r²SCAN-D4/SMD//B3LYP-D4 with no outer waters and a literature proton hydration energy run on dissociation step [Pd(NO3)(H2O)3]⁺ = [Pd(NO3)(OH)(H2O)2] + H⁺ (aqueous), ligand, in any protonation state: nitrate (remark: the same calculation in ωB97M-V/SMD missed its lab check; the method's mean absolute error on like measurements is 4.0 log units) finished: pKa value at 25 °C = 0.4